First-principles data

Compound & Space group & Case & Method & Average DOS within approximately ±0.2 eV of the Fermi level [states/eV per atom] & Average Fermi velocity [10⁵ m/s] \\
\hline
tetragonal LiBi intermetallic & P4/mmm & +1.6% uniaxial strain along [100] & GGA-PBEsol & 0.321 & 13.34 \\
TaTiB2 & R-3m & - & vdW-DF-cx & 0.367 & 6.549 \\